Computed values

According to HISS, Al on Si's site near the interface of nitrided SiO2 on the polar faces of 4H-SiC (3.1 Å into the 4H-SiC from interface 1, the Si face, (0001), of 4H-SiC against nitrided SiO2) (remark: one site in one model; the same calculation in HSE06 missed its lab check) has an E(0/-1) − EV in terms of the 4H-SiC valence band edge of 0.26 eV.